## SiO2/GaN(1-100) interface with a nearby oxygen vacancy, a-SiO2 side, 2.2 Å from interface 2, site with 2 Si nearest neighbors
HISS results
remark: one site in one model; shallow levels aren't counted
most stable defect charge state with the Fermi energy at the valence-band maximum of GaN: 2 e
stable charge state at the CBM of GaN: 0.00 e

## an O vacancy near the interface of Al2O3 on GaN(0001), 3.6 Å into the amorphous Al2O3 from interface 1, the Ga face, (0001), of GaN against Al2O3, at a site bonded to 3 Al
HISS results
remark: one site in one model; shallow levels aren't counted; a lower structure may be missing
most stable defect charge state with the Fermi energy at the valence-band maximum of GaN: 2 e
stable charge state at the CBM of GaN: 0.00 e

## interstitial H near the interface of pseudomorphic Al0.25Ga0.75N on GaN(0001), 5.0 Å into the Al0.25Ga0.75N from interface 1, the Ga face, (0001), of GaN against Al0.25Ga0.75N, bonded to 1 Ga + 1 N at charge +1, bonded to 1 Al + 2 Ga at charge -1
HISS results
remark: one site in one model; shallow levels aren't counted
most stable defect charge state with the Fermi energy at the valence-band maximum of GaN: 1 e
stable charge state at the CBM of GaN: -1 e